Computed values

r²SCAN run on Au (gold) (Fm-3m, no. 225), free-standing (111) nanofilm (thickness 1.19 nm), 5 atomic layers, with 6.8 O atoms/nm² adsorbed in an ordered layer on the top face, 300 K, current along [10-1], by projection on atomic spheres (remark: partly reconstructed from the ideal cut; the adsorbed layer is unstable against desorbing as molecules) finished: share of the ballistic conductance (on the adsorbed O) = 6.1 %, share of the ballistic conductance (layer 1 from the top) = 13.7 %, share of the ballistic conductance (layer 2 from the top) = 19.0 %, share of the ballistic conductance (layer 3 from the top) = 20.7 %, share of the ballistic conductance (layer 4 from the top) = 20.4 %, share of the ballistic conductance (layer 5 from the top) = 20.2 %
DD-r²SCAN run on sphalerite zinc telluride, Ge_{Zn} defect, net spin 0 μB at charge +2 and 1 μB at charge +1 (remark: such values missed their lab check) finished: vertical emission energy if radiative (electron capture at charge +2) = 1.58 eV, vertical photoionization energy (electron release from charge +1) = 2.23 eV, vertical emission energy if radiative (hole capture at charge +1) = 0.26 eV, vertical photoionization energy (hole release from charge +2) = 0.91 eV
r²SCAN ΔSCF run on alpha-Al2O3 (R-3c), Hf on Al's site next to La on Al's site, charge +1, atom: O with 2 Al at 1.86 to 1.87 Å, 1 Hf at 2.07 Å and 1 La at 2.55 Å, 2.1 Å from the defect (remark: such values missed their lab check) finished: core-level O 1s binding-energy shift (relative to the perfect crystal) = 0.00 eV, initial-state part of the O 1s shift (relative to the perfect crystal) = 0.37 eV, final-state (screening) part of the O 1s shift (relative to the perfect crystal) = -0.37 eV
r²SCAN+rVV10 with HSE06 band edges run on Al4Sb3As (P-43m), Bi on Al's site, an ordered alloy, in the growth that favours it most, with chemical potentials relative to the elements of 0 eV for Bi and -0.45 eV for Al (remark: not checked against measurements) finished: formation energy with Fermi level at valence band top (charge +2) = 0.59 eV, formation energy with Fermi level at valence band top (charge +1) = 0.74 eV, formation energy with Fermi level at valence band top (charge 0) = 1.36 eV, formation energy with Fermi level at valence band top (charge -2) = 4.94 eV, formation energy with Fermi level in mid gap = 1.36 eV
LAK on r²SCAN geometries run on In-Ga-O in the amorphous phase (In:Ga at. ratio 2:1), O atom (bonded to 3 In and 1 Ga at 2.00 to 2.31 Å), defect-free, quenched sample 3 (remark: such values missed their lab check; a learned potential made the glass) finished: quadrupole coupling C_Q of ¹⁷O = -1.59 MHz
r²SCAN on HSE06 geometries run on beta-gallia (C2/m, no. 12), Ca_{Ga} defect, charge +1, spin 1, on the Ga site with 6 O at a mean 2.00 Å, about C1 symmetry, nucleus: Ga with 4 O at 1.81 to 1.88 Å, 3.59 Å from the atom with the most spin finished: net spin on the atom (in its Voronoi cell) = -0.005 electrons
ωB97M-V//ωB97X-D3(BJ) run on gas-phase dissociative electron attachment e⁻ + Ni(OH)(dmamp) → Ni(dmamp) + OH⁻, dmamp: 1-dimethylamino-2-methyl-2-propoxo (remark: not checked against measurements) finished: thermochemical threshold energy at 0 K = 2.44 eV
rev-vdW-DF2 run on aniline adsorbed on bare Re(0001), coverage 0.95 per nm², intact (remark: the same calculation in r2SCAN+rVV10 missed its lab check) finished: adsorption energy (negative if bound) = -2.66 eV